rev-vdW-DF2 gives the band of the antisymmetric deformation of CH3 bonded to C (mixed with the scissor of CH2 bonded to two C; 2 modes per cell) at the reacting site after the step O-H* + Si(nPr)Cl3 → O-Si(nPr)Cl2* + HCl on α-cristobalite SiO2(101) with 4.9 single silanols per nm² (1.6 nm² cell) (remark: not checked against measurements; the product may have lower forms) an IR intensity per cell from the dynamic dipole normal to the surface of 6.0 km/mol.

DFT-PBEsol gives the band of the bend of SiH bonded to three Si (2 modes per cell) at the reacting site after the step GeH4(g) → GeH3* + H* (at the two atoms of one dimer (bare Si and bare Si)) on clean, 2×1-reconstructed (001) face of silicon (lateral cell size 2.4 nm²) (remark: not checked against measurements; the product may have lower forms; rough, from few k-points) an in-plane infrared intensity I$_{x}$ + I$_{y}$ per cell of 500 km/mol.